First-principles data

| crystal | theory | remark | stretched Hf-Cl bond length in the TS geometry (bond breaking) [Å] | TS imaginary mode frequency with a frozen slab (absolute value) [1/cm] | net Bader charge on the adsorbate in the activated complex [e] | zero-point vibrational energy correction to the forward reaction barrier [eV] |
|---|---|---|---|---|---|---|
| reaction Hf(HCl)(NH2)CpCl* → Hf(NH2)CpCl* + HCl* on Hf/N-terminated HfN(100) | rev-vdW-DF2 | a reactant or product has no intact minimum | 4.00 | 20 | -1.72 | 0.00 |